Task: estimate the r2SCAN on r2SCAN+rVV10 geometries result for In_Zn at the 180° (21-30) domain wall in wurtzite ZnO (array of kinks spaced 2.5 cells apart on an IDB*, wall moves as the kinks move, defect of charge +1, wall area 89 Å²/defect) (remark: not checked against measurements).
Answer: intrinsic domain-wall motion barrier (no defect) for the same wall area 0.486 eV